At the SevenNet-l3i5 (machine-learned potential) level, orthorhombic RuAuNi4Si6 (space group #25) shows a bulk modulus of 155 GPa.